Calculated properties

* oxygen-vacancy–sulfur complex near the interface of an amorphous SiO2 film on amorphous InGaZnO4, in the amorphous SiO2, 5.6 Å away from interface 1: HSE (remark: one site in one model; a lower state of another sort isn't counted; not checked against measurements) energy gain on capture of a free S atom (positive if bound), Fermi level at the centre of the a-InGaZnO4 gap 1.37 eV, E_bind of S (isolated-atom reference, positive = stable against loss of the atom), E_F at the amorphous InGaZnO4 CBM 2.78 eV
* V_O–S complex near the Al2O3/GaN(0001) interface, 0.8 Å into amorphous Al2O3 from interface 1 (Ga face, (0001), of GaN): HISS (remark: one site in one model; a lower structure may be missing; not checked against measurements) sulfur binding energy referenced to the isolated atom (Fermi energy at the center of the GaN bandgap, positive if favorable) 3.73 eV
* a Si dangling bond (backed by three O) with added S near the interface of SiO2 on Si0.75Ge0.25(110) strained to Si, 4.3 Å into the amorphous SiO2 from interface 2: HSE (remark: one site in one model; the site was built around H, so may be tight; a lower structure may be missing; not checked against measurements) binding energy E_b referenced to an isolated S atom, positive for a bound state, with the defect charge unchanged at 0 3.47 eV, binding energy E_b referenced to an isolated S atom, positive for a bound state, with the defect charge unchanged at -1 4.82 eV, E_bind(S) (relative to the isolated atom, ε_F at the VBM of Si0.75Ge0.25, positive if exothermic) 2.90 eV, sulfur binding energy referenced to the isolated atom (Fermi energy at the center of the Si0.75Ge0.25 bandgap, positive if favorable) 3.41 eV, energy gain on capture of a neutral S atom from vacuum (Fermi level at the Si0.75Ge0.25 conduction-band minimum, positive if exothermic) 3.98 eV
* oxygen-vacancy–sulfur complex near the interface of an amorphous HfO2 film on amorphous SiO2, in the amorphous HfO2, 1.2 Å away from interface 1: r²SCAN (remark: one site in one model; a nearby site is lower; a lower state of another sort isn't counted; a lower structure may be missing; the passivant doesn't stay bonded at the defect; includes a wider rearrangement of the stack; an unsure charge correction; not checked against measurements) S binding energy with E_F at the valence band edge of a-HfO2 (free-atom reference, positive = bound) 7.22 eV